* Al6Au2Pd (Immm, #71), (001) face, 19.0 Å thick: DFT-PBEsol WF 4.6 eV
* Co6V7, thin (10-11)-oriented layer, thickness ≈ 8 Å, Rh substituted for the outermost Co: BEEF-vdW (remark: doubtful: the cells may differ in a second way, such as a distortion that only some of them made, so their differences needn't come from the stated change) WF 4.4 eV
* GaNi2Ca2C (Immm, #71), (100) face, 8.0 Å thick: TASK WF 3.1 eV
* Mg4Sr (I4/m, #87), (101) face, 12.8 Å thick: hybrid DFT (HSE06) WF 3.5 eV
* Au4Nb, thin (0001)-oriented layer, around 12 Å thick, {111} surface in the parent cubic setting, substitutional Hg on the outermost Au sites: hybrid DFT (HSE06) WF 4.3 eV
* Ni7Ge2Si (I4/mmm, #139), (100) face, 5.4 Å thick: DFT-PBEsol WF 4.7 eV
* ullmannite-type BiIrTe, (001) face, 9.8 Å thick: r2SCAN+SOC WF 4.5 eV
* ScHfIr2 (P4/mmm), (110) surface, 6.6 Å film: HISS WF 4.4 eV
* Co3Ru5 (P3m1, #156), (11-20) face, 6.6 Å thick: DFT-PBEsol WF 4.6 eV
* Pt3GeBi5, thin (10-10)-oriented layer, about 11 Å thick, orientation given in the ordered crystal's axes, with antimony in place of the outermost bismuth: DFT-PBEsol WF 4.6 eV
* Cu5RuTi6 (Cmm2, #35), (010) face, 19.6 Å thick: HISS WF 4.2 eV
* Ti6NO2 (P-31m, #162), (11-20) face, 10.2 Å thick: DFT-PBEsol WF 3.4 eV
* TcBa3O6 (C2/m, #12), (010) face, 12.0 Å thick: DFT-PBEsol WF 2.7 eV
* GaInSSe2 (R3m, #160), atomically thin sheet, thickness of 3 layers: rev-vdW-DF2 (remark: doubtful) WF 3.9 eV
* ZnPt5Mn2, thin (100)-oriented layer, around 8 Å thick, {110} surface in the parent cubic setting, substitutional Fe on the outermost Mn sites: DFT-PBEsol WF 4.8 eV
* ZrTiAs2 (P63mc), (11-20) surface, 7.4 Å film: DFT-PBEsol WF 4.2 eV